Computed values

We ran rev-vdW-DF2 on H2O(ad) + O(ad) → 2 OH(ad) on (0001)-oriented Ru (remark: not checked against measurements) and found that its surface reaction energy ΔE, each adsorbate in its own cell is 0.20 eV.
We ran rev-vdW-DF2 on the reaction CHNH2* → NH2* + CH* on Mo(321) (remark: not checked against measurements) and found that its surface reaction energy ΔE, each adsorbate in its own cell is -1.68 eV.